| formula | space group | case | functional | remark | on-site IFC along the stiffest principal axis (rest of the lattice fixed) [eV/Å²] | second-largest eigenvalue of the single-atom Hessian (all other atoms frozen) [eV/Å²] | smallest eigenvalue of the on-site force-constant matrix with all other atoms held fixed [eV/Å²] |
|---|---|---|---|---|---|---|---|
| cubic gallium phosphide | - | O–O complex (O(P)–O(P)), charge +2, C2v symmetry, atom: one of the defect's two O, with 3 Ga as neighbours | r²SCAN | - | 10.3 | 9.13 | 4.29 |
| ordered Hf0.5Zr0.5O2 | Pc | C–Sr complex (C(O)–Sr(Hf)), polar orthorhombic phase, Hf and Zr in alternate (001) planes, charge 0, at a 3-fold site of O, C1 symmetry, atom: the defect's C, with 2 O and 2 Zr as neighbours | r²SCAN | the structure may be metastable in r2SCAN | 33.3 | 15.2 | 12.3 |
| α-gallium nitride | - | Be–F complex (Be(Ga)–F(N)), charge -1, C1 but nearly Cs symmetry, atom: the defect's F, with 1 Be and 2 Ga as neighbours | r²SCAN | - | 11.7 | 7.10 | 1.85 |
| zinc-blende boron nitride | - | C–vacancy complex (C(B)–v(B)), charge -1, Cs symmetry, atom: the defect's C, with 4 N as neighbours | r²SCAN | - | 47.2 | 37.5 | 29.9 |
| α-germanium | - | B–Si complex (B(Ge)–Si(Ge)), at the measured lattice, charge -1, C3v symmetry, atom: the defect's Si, with 1 B and 3 Ge as neighbours | r²SCAN | - | 12.9 | 11.3 | 11.3 |
| zinc-blende indium phosphide | - | Be–O complex (Be(In)–O(P)), charge 0, C3v symmetry, atom: the defect's O, with 3 In as neighbours | r²SCAN | - | 9.37 | 9.36 | 2.82 |
| monoclinic ZrO2 | P21/c | C on O's site next to Sr on Zr's site, charge +2, at a 3-fold site of O, C1 symmetry, atom: the defect's C, with 2 O and 2 Zr as neighbours | r²SCAN | the structure may be metastable in r2SCAN | 53.0 | 44.2 | 12.9 |
| cubic Y2O3 | Ia-3 | Ca on Y's site next to N on O's site, charge +2, C1 symmetry, atom: the defect's N, with 1 O, 1 Ca and 2 Y as neighbours | r²SCAN | - | 55.5 | 5.05 | 1.95 |
| sapphire (alumina) | - | N–Cu complex (N(O)–Cu(i)), charge 0, C1 symmetry, atom: the defect's N, with 4 Al and 1 Cu as neighbours | r²SCAN | - | 33.6 | 26.6 | 18.0 |
| wurtzite aluminum nitride | - | C–Li complex (C(N)–Li(Al)), charge -2, C3v symmetry, atom: the defect's C, with 3 Al and 1 Li as neighbours | r²SCAN | - | 26.4 | 26.3 | 10.1 |
| hexagonal La2O3 | P-3m1 | Al on La's site next to Si on La's site, charge -1, C1 symmetry, atom: the defect's Si, with 3 O as neighbours | r²SCAN | the structure may be metastable in r2SCAN | 26.4 | 23.1 | 15.4 |
| 4H-silicon carbide | - | C-site B (B(C)), 4H polytype, charge +1, C3v symmetry, atom: the defect's B, with 4 Si as neighbours | r²SCAN | may depend on the cell's size and k-points | 23.3 | 15.3 | 13.8 |